Calculated properties

When orthorhombic RbTlGeCl5Br [Imm2] is calculated with DFT-PBEsol, the bulk modulus is 16 GPa.
We ran DFT-r2SCAN on tetragonal ScInBiO2 [I4mm] ((001) plane strained biaxially by +2.4%) and found that its lowest optical phonon at the zone centre (negative if imaginary) is -38.98 cm⁻¹.